DFT results

Calculations on P substituting for Se in La4Te2SeS (space group P2/m) (1 in 4) with PBEsol (remark: doubtful: the average over energy may be far from the value at the Fermi level itself, and can even change the other way) yield a density of states within about 0.4 eV of the Fermi energy of 0.506 states/eV per atom.
With HSE06, we obtain for a neutral V_Ni center (site 3 of 4) in AgNi8Y3 (space group Cm) (36-atom cell) a density of states within about 0.4 eV of the Fermi energy of 0.500 states/eV per atom.
Calculations on Pb substituting for In (next to 6 Au and 4 Cu) in Au3CuIn2 (space group P4mm) (1 in 8) with HSE06 yield a density of states within about 0.4 eV of the Fermi energy of 0.284 states/eV per atom.
Calculations on an Y_La center in Al4Ge2La2Ni (space group I4/mmm) (1 in 8) with WC yield a density of states within about 0.4 eV of the Fermi energy of 0.430 states/eV per atom.
With rVV10, we obtain for S5Se3TaW3 (space group P1) a density of states within about 0.4 eV of the Fermi energy of 0.288 states/eV per atom.
With rev-vdW-DF2, we obtain for BaGa2Pt2 (space group I4/mmm) a density of states within about 0.4 eV of the Fermi energy of 0.545 states/eV per atom.
Calculations on a Co_Cu center in Cu2Ti (space group Fd-3m) (1 in 16) with optB86b-vdW (remark: doubtful) yield a density of states within about 0.4 eV of the Fermi energy of 1.106 states/eV per atom, an electron spin polarization in an energy window around EF of 30.35 %, a cell spin magnetic moment of 12.13 μ_B and a maximum local spin moment of 1.043 μ_B.
Calculations on cubic Nb3Sn with rMS-RPBEl yield a density of states within about 0.4 eV of the Fermi energy of 1.131 states/eV per atom.
Calculations on a S_Se center in As3La6Se2Te (space group P-1) (1 in 6) with LDA yield a density of states within about 0.4 eV of the Fermi energy of 0.369 states/eV per atom.
With MVS, we obtain for Al4AuLa2Pt3 (space group P-4m2) a density of states within about 0.4 eV of the Fermi energy of 0.646 states/eV per atom.
Calculations on a neutral Pt-on-Sc antisite (4-fold site) in Sc6PtSe2 (space group P-62m) (27-atom cell) with optB88-vdW yield a density of states within about 0.4 eV of the Fermi energy of 0.936 states/eV per atom.
Calculations on a neutral V_N center (next to 1 Ta and 5 W) in MoN6Ta2W3 (space group Cm) (36-atom cell) with r²SCAN+SOC yield a density of states within about 0.4 eV of the Fermi energy of 0.361 states/eV per atom.
Calculations on a Ba_Sr center in AsRhSr (space group P6_3/mmc) (1 in 8) with HSE06 yield a density of states within about 0.4 eV of the Fermi energy of 0.682 states/eV per atom.
Calculations on a Li_Mg center (site 2 of 5) in BiMg15 (space group P-6m2) (1 in 30) with v2-sregTM yield a density of states within about 0.4 eV of the Fermi energy of 0.428 states/eV per atom.
Calculations on In2SiSTe2 (space group Fmm2) with r2SCAN yield a density of states within about 0.4 eV of the Fermi energy of 0.398 states/eV per atom.
With r2SCAN, we obtain for a Mg_Cu center in Cu2GeHgS2Te2 (space group Fmm2) (1 in 8) a density of states within about 0.4 eV of the Fermi energy of 0.145 states/eV per atom.
Calculations on Au3InSc2 (space group P-3m1) with vdW-DF3-opt2 yield a density of states within about 0.4 eV of the Fermi energy of 0.528 states/eV per atom.
With HSE06, we obtain for a neutral V_Au center (site 2 of 5) in Au12CuIn3 (space group P4/mmm) (32-atom cell) a density of states within about 0.4 eV of the Fermi energy of 0.275 states/eV per atom.
With r2SCAN, we obtain for In7N2P2Sb3 (space group R3m) a density of states within about 0.4 eV of the Fermi energy of 0.117 states/eV per atom.
Calculations on a Ti_Hf center in Al5HfNi (space group P4/mmm) (1 in 4) with optB88-vdW yield a density of states within about 0.4 eV of the Fermi energy of 0.393 states/eV per atom.
Calculations on AgAl6 (space group C2/m) with r2SCAN yield a density of states within about 0.4 eV of the Fermi energy of 0.343 states/eV per atom.
With OFR2, we obtain for As4La2MgPd3 (space group P-4m2) a density of states within about 0.4 eV of the Fermi energy of 0.343 states/eV per atom.
Calculations on Mo2V (space group I4/mmm) with BEEF-vdW yield a density of states within about 0.4 eV of the Fermi energy of 0.605 states/eV per atom.
Calculations on a Mo_Zr center (next to 6 Au and 4 Pt) in Au3PtZr2 (space group P4mm) (1 in 8) with optB88-vdW yield a density of states within about 0.4 eV of the Fermi energy of 0.504 states/eV per atom, an electron spin polarization in an energy window around EF of 1.98 %, a cell spin magnetic moment of 0.609 μ_B and a maximum local spin moment of 0.839 μ_B.
With r²SCAN+SOC, we obtain for MoTa8 (space group I4/mmm) a density of states within about 0.4 eV of the Fermi energy of 1.231 states/eV per atom.
With r2SCAN, we obtain for Ga3LaRh (space group I4mm) a density of states within about 0.4 eV of the Fermi energy of 0.539 states/eV per atom.
Calculations on a neutral V_Nb center in MoNb6Sn (space group Pm-3) (32-atom cell) with HSE12s yield a density of states within about 0.4 eV of the Fermi energy of 0.676 states/eV per atom.
Calculations on a 2D slab of PtSe2 with PBEsol yield a density of states within about 0.4 eV of the Fermi energy of 0.013 states/eV per atom.
Calculations on a Bi_P center (4-fold site) in CaBe2Ge2-type Co2P2Th (1 in 12) with vdW-DF2 yield a density of states within about 0.4 eV of the Fermi energy of 0.556 states/eV per atom, an electron spin polarization in an energy window around EF of 0.26 %, a cell spin magnetic moment of 3.786 μ_B and a maximum local spin moment of 0.805 μ_B.
Calculations on Yb7Au3 (space group P63mc) with PBEsol (remark: doubtful: the average over energy may be far from the value at the Fermi level itself, and can even change the other way) yield a density of states within about 0.4 eV of the Fermi energy of 6.555 states/eV per atom.
With MS1, we obtain for a Si_Al center in Al3SnSr2 (space group R-3m) (1 in 12) a density of states within about 0.4 eV of the Fermi energy of 0.392 states/eV per atom.
With LDA, we obtain for a neutral Ga-on-Ir antisite in Y2Ir3Ga (space group R-3m) (24-atom cell) (remark: doubtful: the average over energy may be far from the value at the Fermi level itself, and can even change the other way) a density of states within about 0.4 eV of the Fermi energy of 0.566 states/eV per atom.